Calculated properties

Calculations on hexagonal Y3Si5 (yttrium silicide) [P-62m] with r²SCAN yield a net magnetic moment μ of 0.00 μB per atom.
Calculations on monoclinic Nd2(XeF2)5(AsF6)6 [C2/m] with r2SCAN+rVV10 (remark: 4f moments left out) yield a net magnetic moment μ of 0.00 μB per atom.
Calculations on orthorhombic YBiGaSbO7 [Imma] with r²SCAN yield a net magnetic moment μ of 0.00 μB per atom.
With r²SCAN, we obtain for orthorhombic Pd6Zn7 intermetallic [Immm] a net magnetic moment μ of 0.00 μB per atom.